DFT results

SevenNet-0 (machine-learned potential) gives orthorhombic cesium lithium bismuth antimonide Cs$_2$Li$_4$BiSb [Pmm2] a V/N of 32 Å³ per atom.
HSE06+D3 predicts that triclinic YPSe$_4$ [P$\bar{1}$] (at p = 0.5 GPa) has a V/N of 27 Å³ per atom.
r2SCAN meta-GGA predicts that tetragonal intermetallic Nb$_8$Cu$_3$Ag [I4mm] has a V/N of 17 Å³ per atom.
vdW-DF-cx gives SrLaAgIn [F-43m] a V/N of 29 Å³ per atom.
rVV10 predicts that rhombohedral GeSb$_2$S$_4$ [R$\bar{3}$m] has a V/N of 24 Å³ per atom.
r2SCAN+SOC predicts that tetragonal Cd$_4$SbAsI$_2$ [I$\bar{4}$] has a V/N of 36 Å³ per atom.
DFT-LDA gives orthorhombic tin germanide SnGe$_3$ [Imm2] a V/N of 24 Å³ per atom.
HSE06 hybrid DFT gives Fe7Al2 [P-3m1] a V/N of 13 Å³ per atom.
MS-B86bl gives orthorhombic titanium iron boride TiFeB$_2$ [Amm2] a V/N of 9 Å³ per atom.
HSE06 hybrid DFT gives trigonal magnesium manganese phosphide MgMn$_2$P$_2$ [P$\bar{3}$m1] (remark: doubtful) a V/N of 19 Å³ per atom.
r2SCAN meta-GGA gives monoclinic Ca$_2$Os$_2$Ge$_2$C [C2/m] a V/N of 18 Å³ per atom.
DFT (PBEsol) predicts that orthorhombic Y$_3$Au$_3$Ag$_3$Al$_2$Ga [Imm2] has a V/N of 19 Å³ per atom.